First-principles data

methylated amorphous SiO2 with 2.8 Si-CH3/nm² and 1.4 OH/nm² (model of SiOCH), reaction O-H* + Mn(iPr-amd)2 → O-Mn(iPr-amd)* + HiPr-amd (Mn(iPr-amd)2 = bis(N,N'-diisopropylacetamidinato)manganese), supercell area 1.45 nm², p_gas = 10 Pa / transition-state theory on ωB97M-V//r2SCAN+rVV10 (remark: not checked against measurements; an upper limit; one patch of a glass that a learned potential made; the slab may have a lower form) / −k_B d ln k_des/d(1/T) of the gaseous product at 250 °C: 1.67 eV / log10 of the desorption rate constant of the gaseous product in s⁻¹ at 250 °C: 3.7
bare Ru(0001), reaction C8H18O3P* → C8H17* + HO3P* at a full inhibitor layer of octylphosphonic acid (bound by OctPO3H2 → PC8H18O3* + ½ H2; 5.7 per nm²), 1.57 nm² cell / transition-state theory on optB88-vdW//r2SCAN+rVV10 (remark: r2SCAN+rVV10 missed its lab check on layers' densities and losses; a product that is written as adsorbed lies loose; faster ways of decomposing weren't searched; the product can fall back, so it assumes a further step that takes 1 s; the products may lie far above their lowest places; with estimated vibrations) / log10(r_net / s⁻¹) per site at 150 °C, competing reactions neglected: -21.8 / log10(r_net / s⁻¹) per site at 250 °C, competing reactions neglected: -15.1 / log10(r_net / s⁻¹) per site at 350 °C, competing reactions neglected: -11.5 / log10(r_net / s⁻¹) per site at 450 °C, competing reactions neglected: -9.9
a-Al2O3 (7.2 OH/nm²) bearing O-MoO2Br* from O-H* + MoO2Br2 → O-MoO2Br* + HBr, reaction MoO2Br* + H2 → MoHOBr(OH)*, supercell area 1.11 nm², p_gas = 10 Pa / transition-state theory on ωB97M-V//r2SCAN+rVV10 (remark: not checked against measurements; one patch of a glass that a learned potential made; the slab has a lower form; with estimated vibrations) / log10 of the rate constant from the adsorbed state in s⁻¹ at 250 °C: -6.6
Cu (111), bare, HfCl4 adsorbed on a full inhibitor layer of CF3C2H4SH (bound by CF3C2H4SH → C3H4SF3* + ½ H2; 6.1 per nm²), 1.48 nm² supercell / optB88-vdW//r2SCAN+rVV10 (remark: not checked against measurements) / E_ads of the molecule (negative = bound): -0.49 eV